Simulation summary

PBE+D3(BJ) predicts that W3MoTe8 (space group Pm, monoclinic) (under biaxial strain of +1% in the (001) plane) has an electronic density of states near the Fermi level (within about 0.4 eV) of 0.324 states/eV per atom, a strain energy of 2.382 meV atom⁻¹ and a mean in-plane stress (negative in compression) of 1.578 GPa.

LDA predicts that Hf2WTiO8 (space group C2/m, monoclinic) (under biaxial strain of -0.8% in the (010) plane) (remark: doubtful) has an electronic density of states near the Fermi level (within about 0.4 eV) of 0.539 states/eV per atom.

PBE gives Cd3SeTe2 (space group P3m1, trigonal) a calculated E_g (direct) of 0.246 eV.

PBEsol predicts that SnGe2N4 (space group R3m, rhombohedral) has a unit-cell edge length a of 6.006 Å, a unit cell dimension c of 14.88 Å, a mass per unit volume of 6.858 g/cm³, a ⟨d_NN⟩ of 1.981 Å, a minimum distance from N to its nearest neighbors of 1.924 Å and a longest N bond length in the first coordination shell of 2.138 Å.

PBE+D3(BJ) predicts that SrPbPI (space group Pmm2, orthorhombic) has an enthalpy of formation of -0.69 eV/atom.

PBEsol gives Ru3Ir2Co (space group C2/m, monoclinic) (under biaxial strain of +1% in the (100) plane) a unit-cell edge length a of 8.775 Å, a length of lattice vector b of 2.686 Å, a unit cell dimension c of 7.504 Å, a mass per unit volume of 15.56 g/cm³, a ⟨d_NN⟩ of 2.611 Å and a minimum distance from Co to its nearest neighbors of 2.601 Å.

As measured, Ru (cph, P63/mmc) at ambient pressure has a melting point of 2310 °C. PBEsol predicts that hcp Ru (space group P63/mmc) (at 10 GPa) has an electronic density of states near the Fermi level (within about 0.2 eV) of 0.763 states/eV per atom, an average band velocity magnitude at E_F of 6.812 10⁵ m/s and a T_m of 3024 K.

HSE06 predicts that Cs2InBiCl6 (space group P4/mmm) (on the lattice of Cs2AuBiCl6) has a calculated electronic band gap of 0.00 eV.